DFT results

[TASK on r²SCAN+rVV10 geometries] substitutionally doped 2H-MoS2 (P63/mmc, V on Mo, site fraction 12.5%, N_V = 2.3×10²¹ cm⁻³), bulk layered compound, periodic impurities in the neutral charge state, lattice vectors from r2SCAN+rVV10 before doping, SOC off (remark: not checked against measurements): mean energy of the V d level in the valence band (above the valence band edge) = -0.960 eV, bottom of the V d level in the valence band (above the valence band edge) = -1.32 eV, top of the V d level in the valence band (above the valence band edge) = -0.510 eV, filling of the V d level in the valence band = 82 %, share on V of the V d level in the valence band = 29 %